Simulation summary

LAK on r2SCAN geometries predicts that AlN (P63mc) with P on 2.78% of the N sites (1.3×10²¹ cm⁻³) (periodic array of neutral dopants, at the undoped r2SCAN lattice, no spin-orbit coupling) (remark: not checked against measurements; the valence band edge is ill-defined) has a calculated mean energy of the P p in-gap level relative to the valence band maximum of 0.49 eV, a calculated P p in-gap band minimum above the valence-band edge of 0.15 eV, a calculated upper edge of the P p gap level relative to the VBM of 0.73 eV, an occupancy of the P p level in the band gap of 100 % and a P p gap level, fraction on P of 36 %.